Calculated properties

In at the Σ5 (001) twist grain boundary in fcc Rh (substituting for Rh 1.1 Å from the boundary plane, one solute atom per 0.72 nm²) was studied in DFT-r2SCAN (remark: this method missed its lab check), where its impurity segregation energy with respect to the substitutional position in bulk Rh (negative = attractive) equals -0.36 eV.